Relaxed structures from a DFT study of Mn on Ga's site next to S on N's site in GaN (P63mc)

They can include metastable forms and reference structures, such as a clean host or a free molecule. Learned potentials proposed many of the starting structures, and made any amorphous part.

A periodic cell (Ga149MnN149S, charge +2, net moment 3 μB), relaxed in HSE06:
300
Lattice="15.9242 0 0 -7.9621 13.7908 0 0 0 15.534" pbc="T T T"
Ga 3.184 1.843 -0.001
Ga 12.739 1.843 -0.001
Ga -1.635 4.648 0.019
Ga 1.634 4.647 0.019
Ga 4.784 4.597 0
Ga 11.139 4.597 0
Ga 0 7.375 0.001
S -0.001 1.889 1.755
N 3.23 1.841 1.948
N 6.383 1.844 1.943
N 9.54 1.844 1.943
N 12.694 1.841 1.948
N 7.962 4.597 1.948
N -3.202 7.372 1.946
N 3.201 7.372 1.946
N 6.372 7.35 1.948
N 9.552 7.35 1.948
N -4.778 10.098 1.944
N -1.595 10.117 1.949
N 1.594 10.117 1.949
N 4.777 10.098 1.944
N -6.35 12.827 1.946
N 6.349 12.827 1.946
N 0 12.873 1.948
N 4.775 4.596 1.952
N 11.148 4.596 1.952
N -1.623 4.658 1.96
N 1.622 4.658 1.96
N 0 7.368 1.955
N 7.962 10.108 1.95
N -3.183 12.87 1.951
N 3.183 12.87 1.951
Ga 4.829 0.914 2.591
Ga 7.962 0.918 2.588
Ga 11.095 0.914 2.591
Ga 3.197 3.687 2.607
Ga 6.374 3.68 2.588
Ga 9.549 3.68 2.588
Ga 12.726 3.687 2.607
Ga 4.783 6.439 2.589
Ga 7.962 6.433 2.588
Ga 11.14 6.439 2.589
Ga -1.618 6.502 2.602
Ga 1.617 6.502 2.602
Ga -3.185 9.201 2.59
Ga 0 9.212 2.59
Ga 3.185 9.201 2.59
Ga 6.37 9.184 2.588
Ga 9.553 9.184 2.588
Ga -4.748 11.909 2.592
Ga 4.747 11.909 2.592
Ga 7.962 11.932 2.602
Ga -1.586 11.951 2.588
Ga 1.585 11.951 2.588
Ga 1.815 0.787 2.66
Ga 14.108 0.787 2.66
Ga -0.001 3.969 2.683
N 4.778 0.921 4.541
N 7.962 0.92 4.538
N 11.145 0.921 4.541
N 6.369 3.677 4.539
N 9.554 3.677 4.539
N -1.595 6.446 4.548
N 1.594 6.446 4.548
N 4.776 6.437 4.54
N 7.962 6.435 4.539
N 11.148 6.437 4.54
N -3.185 9.198 4.54
N 0 9.2 4.54
N 3.184 9.198 4.54
N 6.368 9.193 4.538
N 9.555 9.193 4.538
N -4.777 11.951 4.541
N -1.592 11.955 4.539
N 1.592 11.955 4.539
N 4.776 11.951 4.541
N 7.962 11.953 4.546
N 1.603 0.914 4.554
N 14.32 0.914 4.554
N 0 3.707 4.572
N 3.181 3.679 4.55
N 12.742 3.679 4.55
Ga 0 1.845 5.169
Ga 3.204 1.848 5.202
Ga 6.375 1.841 5.182
Ga 9.548 1.841 5.182
Ga 12.719 1.848 5.202
Ga -1.614 4.619 5.21
Ga 1.613 4.619 5.21
Ga 4.786 4.602 5.181
Ga 7.962 4.598 5.178
Ga 11.138 4.602 5.181
Ga -3.193 7.364 5.185
Ga 0 7.368 5.186
Ga 3.192 7.364 5.185
Ga 6.371 7.353 5.178
Ga 9.552 7.353 5.178
Ga -4.778 10.108 5.181
Ga -1.593 10.117 5.179
Ga 1.592 10.117 5.179
Ga 4.777 10.108 5.181
Ga 7.962 10.102 5.178
Ga -6.368 12.85 5.201
Ga 6.367 12.85 5.201
Ga -3.181 12.87 5.18
Ga 0 12.873 5.178
Ga 3.18 12.87 5.18
N 0 1.842 7.121
N 3.184 1.84 7.143
N 6.369 1.839 7.131
N 9.554 1.839 7.131
N 12.739 1.84 7.143
N -1.595 4.601 7.149
N 1.594 4.601 7.149
N 4.778 4.597 7.13
N 7.962 4.596 7.129
N 11.145 4.597 7.13
N -3.188 7.357 7.133
N 0 7.359 7.134
N 3.187 7.357 7.133
N 6.37 7.354 7.128
N 9.554 7.354 7.128
N -4.779 10.113 7.13
N -1.594 10.115 7.13
N 1.593 10.115 7.13
N 4.778 10.113 7.13
N 7.962 10.11 7.127
N -6.37 12.871 7.141
N -3.185 12.872 7.129
N 0 12.873 7.129
N 3.184 12.872 7.129
N 6.37 12.871 7.141
Ga 1.591 0.92 7.77
Ga 4.784 0.916 7.769
Ga 7.962 0.919 7.767
Ga 11.14 0.916 7.769
Ga 14.332 0.92 7.77
Ga 0 3.681 7.771
Ga 3.193 3.682 7.772
Ga 6.372 3.678 7.767
Ga 9.552 3.678 7.767
Ga 12.73 3.682 7.773
Ga -1.594 6.449 7.771
Ga 1.593 6.449 7.771
Ga 4.779 6.437 7.767
Ga 7.962 6.434 7.765
Ga 11.144 6.437 7.767
Ga -3.185 9.197 7.767
Ga 0 9.2 7.767
Ga 3.184 9.197 7.767
Ga 6.369 9.19 7.765
Ga 9.554 9.19 7.765
Ga -4.771 11.947 7.766
Ga 4.77 11.947 7.766
Ga 7.962 11.941 7.766
Ga -1.591 11.952 7.765
Ga 1.59 11.952 7.765
N 1.588 0.919 9.733
N 4.778 0.917 9.72
N 7.962 0.919 9.719
N 11.145 0.917 9.72
N 14.336 0.92 9.734
N 0 3.679 9.735
N 3.188 3.678 9.722
N 6.369 3.676 9.72
N 9.554 3.676 9.72
N 12.735 3.678 9.722
N -1.593 6.443 9.721
N 1.592 6.443 9.721
N 4.777 6.434 9.72
N 7.962 6.433 9.717
N 11.147 6.434 9.72
N -3.185 9.195 9.718
N 0 9.197 9.718
N 3.184 9.195 9.718
N 6.368 9.19 9.717
N 9.555 9.19 9.717
N -4.774 11.948 9.715
N 4.773 11.948 9.716
N 7.962 11.942 9.714
N -1.592 11.953 9.717
N 1.592 11.953 9.717
Ga 0 1.842 10.349
Ga 3.195 1.841 10.343
Ga 12.729 1.841 10.343
Ga -1.605 4.61 10.338
Ga 1.604 4.61 10.338
Ga -4.778 10.108 10.35
Ga 4.777 10.108 10.35
Ga -6.369 12.853 10.335
Ga 6.368 12.853 10.335
Ga 6.372 1.839 10.353
Ga 9.551 1.839 10.353
Ga 4.783 4.599 10.355
Ga 7.962 4.596 10.353
Ga 11.14 4.599 10.355
Ga -3.19 7.36 10.352
Ga 0 7.364 10.353
Ga 3.189 7.36 10.352
Ga 6.371 7.351 10.352
Ga 9.553 7.351 10.352
Ga -1.593 10.115 10.352
Ga 1.592 10.115 10.352
Ga 7.962 10.101 10.35
Ga -3.182 12.868 10.351
Ga 0 12.871 10.351
Ga 3.182 12.868 10.351
N 3.19 1.84 12.304
N 6.369 1.837 12.308
N 9.554 1.837 12.308
N 12.733 1.84 12.304
N -1.607 4.613 12.299
N 1.606 4.613 12.299
N 4.775 4.593 12.311
N 7.962 4.593 12.307
N 11.148 4.593 12.311
N 6.369 7.348 12.306
N 9.554 7.348 12.306
N -3.19 7.357 12.306
N 0 7.359 12.308
N 3.189 7.357 12.306
N -4.779 10.106 12.304
N -1.594 10.115 12.305
N 1.593 10.115 12.305
N 4.779 10.106 12.304
N 7.962 10.1 12.304
N -6.371 12.845 12.289
N 6.37 12.845 12.289
N -3.187 12.869 12.306
N 0 12.871 12.305
N 3.186 12.869 12.306
N 0 1.847 12.371
Ga 1.628 0.877 12.869
Ga 4.786 0.913 12.935
Ga 7.962 0.916 12.937
Ga 11.138 0.913 12.935
Ga 14.295 0.877 12.869
Ga 0 3.743 12.851
Ga 3.189 3.679 12.938
Ga 6.372 3.676 12.94
Ga 9.552 3.676 12.94
Ga 12.734 3.679 12.938
Ga 4.779 6.435 12.94
Ga 7.962 6.431 12.94
Ga 11.145 6.435 12.94
Ga -1.598 6.457 12.936
Ga 1.597 6.457 12.936
Ga -3.184 9.196 12.936
Ga 0 9.202 12.939
Ga 3.184 9.196 12.936
Ga 6.368 9.183 12.939
Ga 9.555 9.183 12.939
Ga -4.769 11.937 12.934
Ga 4.768 11.937 12.934
Ga 7.962 11.929 12.933
Ga -1.591 11.951 12.939
Ga 1.59 11.951 12.939
N 1.553 0.875 14.849
N 14.37 0.875 14.849
N 4.757 0.917 14.893
N 7.962 0.918 14.891
N 11.167 0.917 14.893
N -0.001 3.734 14.868
N 3.168 3.673 14.902
N 6.366 3.673 14.895
N 9.558 3.673 14.895
N 12.755 3.673 14.902
N 4.773 6.43 14.896
N 7.962 6.429 14.893
N 11.151 6.43 14.896
N -1.592 6.451 14.893
N 1.591 6.451 14.893
N -3.183 9.198 14.89
N 0 9.202 14.894
N 3.182 9.198 14.89
N 6.367 9.184 14.893
N 9.556 9.184 14.893
N -4.777 11.945 14.89
N 4.776 11.946 14.89
N 7.962 11.929 14.893
N -1.594 11.956 14.893
N 1.594 11.956 14.893
Mn 0 1.924 15.048
Ga 6.37 1.838 15.526
Ga 9.553 1.838 15.526
Ga 7.962 4.593 15.53
Ga 6.371 7.346 15.53
Ga 9.552 7.346 15.53
Ga -3.196 7.369 15.528
Ga 3.195 7.369 15.528
Ga -4.778 10.101 15.526
Ga -1.593 10.119 15.529
Ga 1.593 10.119 15.529
Ga 4.777 10.101 15.526
Ga 7.962 10.086 15.532
Ga -6.374 12.823 15.527
Ga 6.374 12.823 15.527
Ga -3.185 12.865 15.53
Ga 0 12.871 15.529
Ga 3.184 12.865 15.53

A periodic cell (Ga149MnN149S, charge +2, net moment 3 μB), relaxed in HSE06:
300
Lattice="15.9242 0 0 -7.9621 13.7908 0 0 0 15.534" pbc="T T T"
Ga 3.213 1.858 0.01
Ga 12.708 1.858 0.01
Ga -1.625 4.613 0.01
Ga 1.623 4.613 0.01
Ga 4.787 4.604 0.001
Ga 11.134 4.604 0.001
Ga -0.001 7.362 0
Ga 7.961 10.1 0.001
Ga -6.373 12.837 0.01
Ga 6.37 12.836 0.01
Ga -3.18 12.868 0
Ga 3.177 12.868 0
S -0.002 1.839 1.895
N 6.384 1.845 1.944
N 9.537 1.845 1.944
N 7.961 4.6 1.949
N -3.199 7.366 1.944
N 3.196 7.366 1.944
N 6.371 7.354 1.949
N 9.551 7.354 1.949
N -4.776 10.097 1.944
N -1.594 10.113 1.949
N 1.591 10.113 1.949
N 4.773 10.097 1.944
N -0.001 12.872 1.949
N 3.233 1.836 1.954
N 12.688 1.836 1.954
N -1.616 4.641 1.954
N 1.614 4.641 1.954
N 4.774 4.596 1.952
N 11.147 4.596 1.952
N -0.001 7.361 1.953
N 7.961 10.115 1.952
N -6.344 12.83 1.954
N 6.341 12.83 1.954
N -3.181 12.869 1.953
N 3.178 12.868 1.953
Ga 4.833 0.912 2.597
Ga 7.961 0.917 2.59
Ga 11.089 0.912 2.597
Ga 3.195 3.685 2.609
Ga 6.374 3.682 2.59
Ga 9.547 3.682 2.59
Ga 12.726 3.684 2.609
Ga 4.782 6.439 2.59
Ga 7.961 6.436 2.589
Ga 11.139 6.439 2.59
Ga -1.616 6.489 2.597
Ga 1.613 6.489 2.597
Ga -3.184 9.195 2.59
Ga -0.001 9.204 2.591
Ga 3.181 9.195 2.59
Ga 6.369 9.187 2.59
Ga 9.553 9.187 2.59
Ga -4.744 11.907 2.597
Ga -1.585 11.947 2.591
Ga 1.582 11.947 2.591
Ga 4.741 11.906 2.597
Ga 7.961 11.939 2.609
Ga 1.823 0.786 2.698
Ga 14.098 0.785 2.698
Ga -0.001 3.946 2.698
N 4.782 0.919 4.544
N 7.961 0.918 4.54
N 11.139 0.919 4.544
N 6.369 3.677 4.54
N 9.552 3.677 4.54
N -1.596 6.442 4.544
N 1.594 6.442 4.544
N 4.776 6.437 4.54
N 7.961 6.436 4.54
N 11.146 6.437 4.54
N -3.185 9.195 4.54
N -0.001 9.196 4.54
N 3.182 9.195 4.54
N 6.367 9.194 4.54
N 9.554 9.194 4.54
N -4.775 11.947 4.544
N 4.772 11.947 4.544
N -1.592 11.951 4.54
N 1.59 11.951 4.54
N 1.618 0.904 4.59
N 14.303 0.904 4.591
N -0.001 3.709 4.59
N 3.182 3.677 4.552
N 12.739 3.677 4.552
N 7.961 11.954 4.552
Ga -0.001 1.839 5.171
Ga 3.211 1.848 5.213
Ga 6.377 1.842 5.184
Ga 9.545 1.842 5.184
Ga 12.71 1.848 5.213
Ga -1.615 4.617 5.213
Ga 1.613 4.617 5.213
Ga 4.786 4.603 5.181
Ga 7.961 4.599 5.179
Ga 11.136 4.603 5.181
Ga -3.193 7.361 5.184
Ga -0.001 7.363 5.184
Ga 3.19 7.361 5.184
Ga 6.37 7.354 5.179
Ga 9.551 7.354 5.179
Ga -4.777 10.105 5.184
Ga -1.593 10.114 5.18
Ga 1.59 10.114 5.18
Ga 4.774 10.105 5.184
Ga 7.961 10.102 5.181
Ga -6.365 12.843 5.213
Ga 6.362 12.843 5.213
Ga -3.18 12.868 5.184
Ga -0.001 12.871 5.18
Ga 3.177 12.868 5.184
N -0.001 1.839 7.123
N 3.191 1.842 7.15
N 6.371 1.84 7.132
N 9.551 1.84 7.132
N 12.73 1.842 7.15
N -1.6 4.602 7.15
N 1.597 4.602 7.15
N 4.78 4.599 7.13
N 7.961 4.598 7.13
N 11.142 4.599 7.13
N -3.188 7.357 7.132
N -0.001 7.357 7.132
N 3.186 7.357 7.132
N 6.369 7.355 7.13
N 9.553 7.355 7.13
N -4.778 10.111 7.132
N -1.594 10.113 7.131
N 1.591 10.113 7.131
N 4.776 10.111 7.132
N 7.961 10.109 7.13
N -6.37 12.864 7.15
N -3.185 12.871 7.132
N -0.001 12.872 7.131
N 3.182 12.871 7.132
N 6.367 12.864 7.15
Ga 1.595 0.918 7.763
Ga 4.787 0.915 7.772
Ga 7.961 0.918 7.769
Ga 11.135 0.915 7.772
Ga 14.327 0.918 7.763
Ga -0.001 3.682 7.763
Ga 3.195 3.684 7.774
Ga 6.372 3.679 7.768
Ga 9.55 3.679 7.768
Ga 12.727 3.684 7.774
Ga -1.595 6.448 7.772
Ga 1.593 6.448 7.772
Ga 4.779 6.438 7.768
Ga 7.961 6.436 7.766
Ga 11.143 6.438 7.768
Ga -3.185 9.195 7.769
Ga -0.001 9.197 7.767
Ga 3.182 9.195 7.769
Ga 6.368 9.191 7.768
Ga 9.554 9.191 7.768
Ga -4.769 11.945 7.772
Ga 4.767 11.945 7.772
Ga 7.961 11.939 7.774
Ga -1.591 11.95 7.767
Ga 1.588 11.95 7.767
N 1.595 0.917 9.719
N 4.783 0.916 9.721
N 7.961 0.919 9.721
N 11.139 0.916 9.721
N 14.326 0.917 9.719
N -0.001 3.683 9.719
N 3.19 3.682 9.721
N 6.369 3.678 9.721
N 9.552 3.678 9.721
N 12.731 3.682 9.721
N -1.594 6.443 9.721
N 1.592 6.443 9.721
N 4.777 6.437 9.721
N 7.961 6.436 9.719
N 11.145 6.437 9.721
N -3.185 9.194 9.721
N -0.001 9.196 9.719
N 3.183 9.194 9.721
N 6.368 9.193 9.721
N 9.554 9.193 9.721
N -4.772 11.948 9.721
N 4.77 11.948 9.721
N 7.961 11.944 9.721
N -1.592 11.951 9.719
N 1.59 11.951 9.719
Ga -0.001 1.839 10.315
Ga 3.197 1.843 10.333
Ga 12.724 1.843 10.333
Ga -1.604 4.607 10.333
Ga 1.601 4.607 10.333
Ga -6.368 12.858 10.333
Ga 6.365 12.858 10.333
Ga 6.373 1.84 10.354
Ga 9.549 1.84 10.354
Ga 4.783 4.602 10.355
Ga 7.961 4.599 10.354
Ga 11.138 4.602 10.355
Ga -3.19 7.359 10.354
Ga -0.001 7.361 10.353
Ga 3.187 7.359 10.354
Ga 6.37 7.354 10.354
Ga 9.552 7.354 10.354
Ga -4.778 10.109 10.354
Ga -1.593 10.114 10.353
Ga 1.59 10.114 10.353
Ga 4.775 10.109 10.354
Ga 7.961 10.105 10.355
Ga -3.181 12.869 10.353
Ga -0.001 12.871 10.353
Ga 3.178 12.869 10.353
N -0.001 1.839 12.288
N 3.197 1.845 12.293
N 6.37 1.84 12.309
N 9.552 1.84 12.309
N 12.725 1.845 12.293
N -1.606 4.605 12.293
N 1.603 4.605 12.293
N 4.778 4.598 12.311
N 7.961 4.598 12.308
N 11.144 4.598 12.311
N -3.188 7.356 12.309
N -0.001 7.356 12.308
N 3.185 7.356 12.309
N 6.369 7.355 12.308
N 9.553 7.355 12.308
N -4.779 10.112 12.309
N -1.593 10.114 12.307
N 1.591 10.114 12.307
N 4.776 10.112 12.309
N 7.961 10.112 12.311
N -6.37 12.857 12.293
N -3.186 12.871 12.308
N -0.001 12.871 12.307
N 3.183 12.871 12.308
N 6.367 12.857 12.293
Ga 1.618 0.904 12.836
Ga 14.303 0.904 12.836
Ga -0.001 3.709 12.835
Ga 4.785 0.916 12.933
Ga 7.961 0.917 12.937
Ga 11.136 0.916 12.933
Ga 3.191 3.682 12.931
Ga 6.372 3.679 12.94
Ga 9.55 3.679 12.94
Ga 12.731 3.682 12.931
Ga -1.596 6.446 12.933
Ga 1.593 6.446 12.933
Ga 4.779 6.438 12.94
Ga 7.961 6.436 12.941
Ga 11.143 6.438 12.94
Ga -3.184 9.195 12.937
Ga -0.001 9.197 12.94
Ga 3.181 9.195 12.937
Ga 6.368 9.19 12.94
Ga 9.554 9.191 12.94
Ga -4.771 11.946 12.933
Ga 4.768 11.946 12.933
Ga 7.961 11.944 12.931
Ga -1.591 11.95 12.94
Ga 1.588 11.95 12.94
N 1.563 0.936 14.827
N 14.358 0.936 14.827
N -0.001 3.645 14.827
N 4.764 0.918 14.893
N 7.961 0.917 14.892
N 11.157 0.918 14.893
N 3.178 3.674 14.898
N 6.367 3.677 14.896
N 9.555 3.677 14.896
N 12.744 3.674 14.898
N -1.587 6.426 14.893
N 1.584 6.426 14.893
N 4.774 6.435 14.896
N 7.961 6.436 14.895
N 11.147 6.435 14.896
N -3.184 9.196 14.892
N -0.001 9.192 14.895
N 3.181 9.195 14.892
N 6.368 9.196 14.896
N 9.553 9.196 14.896
N -4.784 11.963 14.893
N -1.595 11.953 14.895
N 1.592 11.953 14.895
N 4.781 11.963 14.893
N 7.961 11.959 14.898
Mn -0.002 1.839 15.11
Ga 6.375 1.842 15.528
Ga 9.546 1.842 15.528
Ga 7.961 4.6 15.532
Ga -3.192 7.36 15.528
Ga 3.189 7.36 15.528
Ga 6.371 7.354 15.532
Ga 9.551 7.354 15.532
Ga -4.778 10.106 15.528
Ga -1.592 10.114 15.531
Ga 1.589 10.114 15.531
Ga 4.775 10.106 15.528
Ga -0.001 12.87 15.531

A periodic cell (Ga149MnN149S, charge +1, net moment 4 μB), relaxed in HSE06:
300
Lattice="15.9242 0 0 -7.9621 13.7908 0 0 0 15.534" pbc="T T T"
Ga 3.198 1.82 0.001
Ga -1.631 4.643 -0.001
Ga 1.583 4.617 0.001
Ga 4.766 4.591 -0.001
Ga -6.349 12.816 -0.002
N 6.389 1.843 1.947
N 9.541 1.845 1.945
N 12.695 1.841 1.947
S 0.028 1.855 1.871
N -3.203 7.369 1.948
N 3.198 7.37 1.947
N -4.775 10.09 1.948
N 4.776 10.099 1.945
N 6.35 12.832 1.947
N 3.241 1.831 1.956
N 1.614 4.649 1.956
N 4.771 4.594 1.953
N 7.958 4.598 1.95
N 11.143 4.598 1.953
N -1.624 4.653 1.957
N -0.002 7.365 1.954
N 6.368 7.351 1.95
N 9.547 7.351 1.951
N -1.593 10.113 1.951
N 1.594 10.116 1.95
N 7.961 10.11 1.953
N -6.337 12.817 1.957
N -3.177 12.865 1.954
N 0.003 12.872 1.95
N 3.183 12.871 1.951
Ga 4.833 0.911 2.594
Ga 7.966 0.917 2.589
Ga 11.103 0.918 2.587
Ga 3.188 3.679 2.6
Ga 6.37 3.679 2.588
Ga 9.547 3.681 2.587
Ga 12.729 3.685 2.598
Ga 4.779 6.436 2.588
Ga 7.958 6.434 2.588
Ga 11.138 6.438 2.588
Ga -1.618 6.49 2.596
Ga 1.613 6.489 2.594
Ga -3.183 9.195 2.592
Ga 0.001 9.206 2.589
Ga 3.185 9.199 2.589
Ga 6.369 9.186 2.587
Ga 9.552 9.185 2.588
Ga -4.743 11.903 2.596
Ga -1.582 11.947 2.589
Ga 4.754 11.915 2.587
Ga 7.963 11.94 2.598
Ga 1.59 11.951 2.587
Ga 1.822 0.781 2.687
Ga 14.121 0.798 2.669
Ga -0.006 3.946 2.687
N 4.785 0.917 4.545
N 7.964 0.918 4.541
N 11.144 0.92 4.54
N 3.181 3.675 4.549
N 6.368 3.676 4.54
N 9.552 3.677 4.54
N 12.74 3.679 4.548
N -1.596 6.445 4.547
N 1.594 6.444 4.545
N 4.775 6.435 4.54
N 7.96 6.434 4.541
N 11.145 6.437 4.541
N -3.183 9.195 4.543
N 0.001 9.198 4.541
N 3.184 9.196 4.541
N 6.368 9.192 4.54
N 9.555 9.192 4.541
N -4.771 11.945 4.547
N 4.776 11.949 4.54
N -1.589 11.951 4.541
N 1.593 11.953 4.54
N 7.963 11.952 4.548
N 1.621 0.901 4.587
N 14.312 0.908 4.574
N -0.001 3.712 4.587
Ga 0.004 1.841 5.163
Ga 3.211 1.845 5.209
Ga 6.378 1.84 5.183
Ga 9.55 1.841 5.181
Ga 12.719 1.847 5.203
Ga -1.614 4.617 5.209
Ga 1.611 4.616 5.209
Ga 4.782 4.6 5.179
Ga 7.96 4.597 5.178
Ga 11.138 4.601 5.178
Ga -3.192 7.361 5.183
Ga 0 7.364 5.183
Ga 3.19 7.362 5.183
Ga 6.369 7.353 5.178
Ga 9.551 7.353 5.178
Ga -4.776 10.104 5.183
Ga -1.591 10.114 5.18
Ga 1.593 10.116 5.179
Ga 4.777 10.109 5.181
Ga 7.961 10.104 5.178
Ga -6.363 12.843 5.209
Ga 6.367 12.85 5.203
Ga -3.177 12.867 5.183
Ga 0.002 12.871 5.179
Ga 3.182 12.87 5.178
N 0.001 1.84 7.118
N 3.191 1.84 7.149
N 6.372 1.839 7.133
N 9.554 1.84 7.131
N 12.736 1.841 7.144
N -1.598 4.602 7.148
N 1.597 4.602 7.149
N 4.778 4.598 7.13
N 7.96 4.596 7.13
N 11.142 4.599 7.128
N -3.189 7.356 7.132
N 0 7.358 7.132
N 3.186 7.357 7.133
N 6.368 7.354 7.13
N 9.552 7.354 7.129
N -4.778 10.109 7.132
N -1.593 10.113 7.131
N 1.593 10.114 7.13
N 4.777 10.112 7.131
N 7.961 10.108 7.128
N -6.368 12.864 7.148
N -3.183 12.87 7.132
N 0.001 12.872 7.13
N 3.185 12.872 7.129
N 6.369 12.868 7.144
Ga 1.593 0.918 7.767
Ga 4.786 0.915 7.772
Ga 7.963 0.918 7.768
Ga 11.14 0.916 7.769
Ga 14.333 0.92 7.767
Ga -0.001 3.679 7.767
Ga 3.192 3.682 7.775
Ga 6.37 3.678 7.769
Ga 9.551 3.678 7.767
Ga 12.728 3.682 7.771
Ga -1.595 6.447 7.77
Ga 1.593 6.446 7.772
Ga 4.778 6.436 7.769
Ga 7.96 6.435 7.767
Ga 11.143 6.437 7.767
Ga -3.184 9.194 7.768
Ga 0 9.198 7.768
Ga 3.184 9.196 7.768
Ga 6.368 9.19 7.767
Ga 9.553 9.19 7.767
Ga -4.769 11.945 7.77
Ga 4.771 11.948 7.769
Ga 7.961 11.94 7.771
Ga -1.589 11.951 7.768
Ga 1.592 11.952 7.767
N 1.593 0.916 9.723
N 4.782 0.915 9.721
N 7.962 0.919 9.72
N 11.143 0.917 9.718
N 14.334 0.921 9.723
N -0.003 3.679 9.723
N 3.187 3.679 9.722
N 6.367 3.676 9.721
N 9.551 3.677 9.719
N 12.73 3.681 9.715
N -1.595 6.445 9.717
N 1.591 6.443 9.721
N 4.775 6.434 9.721
N 7.959 6.434 9.719
N 11.143 6.436 9.719
N -3.184 9.194 9.719
N 0 9.196 9.719
N 3.184 9.195 9.72
N 6.367 9.191 9.719
N 9.553 9.191 9.719
N -4.77 11.946 9.717
N 4.773 11.95 9.718
N 7.96 11.942 9.715
N -1.59 11.951 9.719
N 1.593 11.952 9.718
Ga 0.003 1.841 10.35
Ga 3.194 1.839 10.341
Ga 12.731 1.843 10.34
Ga -1.606 4.607 10.334
Ga 1.597 4.605 10.341
Ga -6.368 12.854 10.334
Ga 6.369 12.862 10.34
Ga 6.373 1.838 10.356
Ga 9.552 1.839 10.355
Ga 4.778 4.598 10.359
Ga 7.959 4.596 10.355
Ga 11.139 4.6 10.356
Ga -3.191 7.358 10.353
Ga -0.002 7.36 10.355
Ga 3.186 7.358 10.356
Ga 6.367 7.353 10.355
Ga 9.55 7.353 10.355
Ga -4.778 10.107 10.353
Ga -1.592 10.113 10.354
Ga 1.592 10.115 10.354
Ga 4.776 10.111 10.355
Ga 7.96 10.105 10.356
Ga -3.181 12.867 10.355
Ga 0.001 12.871 10.354
Ga 3.183 12.871 10.355
N 0.009 1.844 12.329
N 3.198 1.838 12.295
N 6.372 1.837 12.309
N 9.553 1.84 12.307
N 12.727 1.848 12.29
N -1.619 4.617 12.282
N 1.599 4.609 12.295
N 4.77 4.593 12.314
N 7.956 4.595 12.308
N 11.138 4.599 12.308
N -3.194 7.358 12.305
N -0.003 7.358 12.308
N 3.184 7.358 12.309
N 6.364 7.351 12.308
N 9.548 7.352 12.307
N -4.779 10.104 12.305
N -1.593 10.113 12.307
N 1.592 10.115 12.307
N 4.777 10.111 12.307
N 7.959 10.105 12.308
N -6.366 12.838 12.282
N -3.184 12.867 12.308
N 0.001 12.871 12.307
N 3.187 12.873 12.307
N 6.372 12.856 12.29
Ga 1.633 0.874 12.872
Ga 4.787 0.913 12.939
Ga 7.964 0.917 12.94
Ga 11.142 0.92 12.939
Ga 14.301 0.902 12.885
Ga -0.019 3.735 12.872
Ga 3.178 3.674 12.94
Ga 6.366 3.675 12.943
Ga 9.548 3.678 12.942
Ga 12.729 3.683 12.937
Ga 1.592 6.447 12.939
Ga 4.773 6.434 12.943
Ga 7.957 6.433 12.942
Ga 11.14 6.437 12.942
Ga -1.603 6.451 12.939
Ga -3.185 9.194 12.939
Ga 0 9.198 12.942
Ga 3.184 9.196 12.94
Ga 6.366 9.188 12.942
Ga 9.552 9.188 12.942
Ga -4.769 11.936 12.939
Ga -1.588 11.95 12.942
Ga 4.776 11.948 12.939
Ga 7.962 11.941 12.936
Ga 1.594 11.953 12.942
N 1.646 0.82 14.834
N 14.325 0.916 14.831
N -0.06 3.773 14.835
N 4.782 0.911 14.895
N 7.965 0.918 14.893
N 11.154 0.924 14.894
N 3.157 3.662 14.904
N 6.358 3.674 14.898
N 9.547 3.678 14.896
N 12.733 3.686 14.897
N 1.587 6.444 14.895
N 4.769 6.428 14.898
N 7.955 6.432 14.895
N 11.14 6.436 14.897
N -1.607 6.466 14.893
N -3.182 9.196 14.891
N 0.003 9.2 14.895
N 3.185 9.197 14.893
N 6.366 9.187 14.896
N 9.551 9.188 14.897
N -4.759 11.924 14.893
N 7.966 11.943 14.897
N -1.585 11.951 14.895
N 1.598 11.956 14.895
N 4.785 11.956 14.894
Mn 0.094 1.893 15.069
Ga 6.376 1.837 15.528
Ga 9.555 1.841 15.526
Ga 12.751 1.846 15.517
Ga 7.953 4.595 15.531
Ga 11.134 4.599 15.532
Ga 6.364 7.349 15.531
Ga -3.2 7.368 15.529
Ga -0.007 7.367 15.531
Ga 3.186 7.362 15.528
Ga 9.545 7.35 15.531
Ga -4.774 10.094 15.529
Ga -1.591 10.114 15.53
Ga 1.595 10.118 15.53
Ga 4.779 10.113 15.526
Ga 7.958 10.101 15.532
Ga -3.178 12.86 15.531
Ga 0.005 12.871 15.53
Ga 3.19 12.874 15.528
Ga 6.382 12.878 15.517
